DFT results

- ordered Zr2.5Ti0.5Ir [P-4m2]: r2SCAN calculated band gap E_g 0.00 eV
- ScPtPdIn [F-43m]: HISS+SOC calculated band gap E_g 0.00 eV